- reaction MoH2Cp2* → MoHCp2* + H* on Mo/N-terminated β-Mo2N(001): rev-vdW-DF2 (remark: this method missed its lab check; an adsorbate's ring lies on the surface, and has nearly left its metal; it probably has a faster way to split) forward barrier Ea,fwd, referenced to the adsorbed reactant 0.46 eV
- the reaction IrF3* → IrF2* + F* on Ir(100): optB88-vdW//rev-vdW-DF2 (remark: the same calculation in rev-vdW-DF2 missed its lab check; further bonds break past the saddle) forward barrier Ea,fwd, referenced to the adsorbed reactant 0.38 eV
- reaction CH3OH* → CH3* + OH* on Ru(0001) precovered with 1.3 hfac per nm², 1.59 nm² cell, hfac: hexafluoroacetylacetonate: optB88-vdW//rev-vdW-DF2 (remark: the same calculation in rev-vdW-DF2 missed its lab check on clean surfaces' barriers; the barrier may be too high, as the path starts above the reactants' lowest state) forward barrier Ea,fwd, referenced to the adsorbed reactant 2.03 eV, reverse reaction barrier with respect to separately adsorbed products 2.65 eV, apparent activation energy relative to the gas-phase reactant 0.79 eV
- surface reaction CH3OH* → CH3* + OH* on the (211) facet of Rh precovered with 1.7 acac nm⁻², 1.78 nm² cell, acac: acetylacetonate: r²SCAN+rVV10//rev-vdW-DF2 (remark: the same calculation in rev-vdW-DF2 missed its lab check on clean surfaces' barriers; the slab's lower magnetic state isn't used) forward barrier Ea,fwd, referenced to the adsorbed reactant 1.68 eV, reverse reaction barrier with respect to separately adsorbed products 2.47 eV, apparent activation energy relative to the gas-phase reactant 0.46 eV
- the reaction CH2C(C)NCCHN* → CHC(C)NCCHN* + H* on Co/Si-terminated CoSi2(110): r²SCAN+rVV10//rev-vdW-DF2 (remark: the same calculation in rev-vdW-DF2 missed its lab check) forward barrier Ea,fwd, referenced to the adsorbed reactant 0.62 eV
- the reaction MoO2I2* → MoOI2* + O* on Mo(321) precovered with 10.8 O per nm², 1.11 nm² cell: r²SCAN+rVV10//rev-vdW-DF2 (remark: the same calculation in rev-vdW-DF2 missed its lab check on clean surfaces' barriers; the layer rearranges into a higher form than its reference, and a lower one may exist; it may split as it lands; the barrier may be far too high, as the path may not begin at the reactant's lowest pose; the saddle has no imaginary mode on a rigid slab) forward barrier Ea,fwd, referenced to the adsorbed reactant 1.30 eV
- NH3* → NH2* + H*, Al/Cu-terminated θ-CuAl2(101): optB88-vdW//rev-vdW-DF2 (remark: the same calculation in rev-vdW-DF2 missed its lab check) forward barrier Ea,fwd, referenced to the adsorbed reactant 0.94 eV, apparent activation energy relative to the gas-phase reactant 0.10 eV
- the reaction Co(acac)3* → Co(acac)2* + acac* on Co/Si-terminated CoSi(100) precovered with 2.6 CH3 per nm², 1.56 nm² cell, acac: acetylacetonate: r²SCAN+rVV10//rev-vdW-DF2 (remark: the same calculation in rev-vdW-DF2 missed its lab check on clean surfaces' barriers; the surface itself rearranges; DFT didn't follow the whole path; an earlier saddle may be higher; the slab's lower magnetic state isn't used) forward barrier Ea,fwd, referenced to the adsorbed reactant 1.51 eV
- MoOCl4* dissociation to MoOCl3* + Cl* on the (112) face of Si-terminated tetragonal MoSi2 carrying 6.5 CH3 per nm², slab area 1.24 × 10⁻¹⁴ cm² per cell: r²SCAN+rVV10//rev-vdW-DF2 (remark: the same calculation in rev-vdW-DF2 missed its lab check on clean surfaces' barriers; the surface itself rearranges; the layer rearranges into a higher form than its reference, and a lower one may exist; an adsorbed state may be short-lived; the layer has a lower arrangement that the search missed; the barrier may be too high, as the path starts above the reactants' lowest state; may include a further rebuilding of the surface) forward barrier Ea,fwd, referenced to the adsorbed reactant 0.63 eV
- the reaction SiF2(CH3)2* → SiF(CH3)2* + F* on Pt(111): RPBE//rev-vdW-DF2 (remark: the reactant is unbound in this method, so this means little) forward barrier Ea,fwd, referenced to the adsorbed reactant 1.62 eV
- scission of surface-bound CH3OH into surface-bound CH3 and OH on the Al/Ru termination of RuAl(110): rev-vdW-DF2 (remark: this method missed its lab check; the path may rise further; only an estimate, as no saddle converged) forward barrier Ea,fwd, referenced to the adsorbed reactant 0.68 eV, apparent activation energy relative to the gas-phase reactant -0.01 eV
- loss of the N(CH3)2 ligand from Al(N(CH3)2)Cl2* to form AlCl2* and N(CH3)2* on the Al-terminated (100) surface of NiAl: optB88-vdW//rev-vdW-DF2 (remark: the same calculation in rev-vdW-DF2 missed its lab check) forward barrier Ea,fwd, referenced to the adsorbed reactant 0.86 eV, apparent activation energy relative to the gas-phase reactant -2.30 eV
- dissociation of adsorbed CH2NH2 into adsorbed CHNH2 and H on Ni/Si-terminated NiSi(010) (b < a < c setting): r²SCAN+rVV10//rev-vdW-DF2 (remark: the same calculation in rev-vdW-DF2 missed its lab check) forward barrier Ea,fwd, referenced to the adsorbed reactant 1.56 eV
- Ti(CH3)Cl* dissociating to TiCl* + CH3* on Si/Ti-terminated C54 TiSi2(131) in the a < b < c axis convention: RPBE//rev-vdW-DF2 (remark: the surface itself rearranges) forward barrier Ea,fwd, referenced to the adsorbed reactant 1.34 eV
- reaction Al(N(CH3)2)I2* → AlI2* + N(CH3)2* on Al-terminated D023-ZrAl3(110): optB88-vdW//rev-vdW-DF2 (remark: the same calculation in rev-vdW-DF2 missed its lab check) forward barrier Ea,fwd, referenced to the adsorbed reactant 0.64 eV, apparent activation energy relative to the gas-phase reactant -2.17 eV
- Ni(cyclo[C(CHCH3)CHCHCHCH])* → Ni* + cyclo[C(CHCH3)CHCHCHCH]* on Al-terminated Ni2Al3(10-11): rev-vdW-DF2 (remark: this method missed its lab check; the surface itself rearranges) forward barrier Ea,fwd, referenced to the adsorbed reactant 1.29 eV